Calculated properties

GGA-PBEsol predicts that AlN (wurtzite), Gd content 8.33% of cation sites ((0001) film at +2% biaxial strain, one quasi-random Al44Gd4N48 cell) (remark: the same calculation in r2SCAN+rVV10 missed its lab check) has an electromechanical coupling factor kt² of 14.8 %.